Computed values

When CSe2 (carbon diselenide) (#164) is calculated with WC (remark: doubtful: it includes the strain energy of another functional's geometry), the energy relative to the Pbcn phase is 411.0 meV per atom.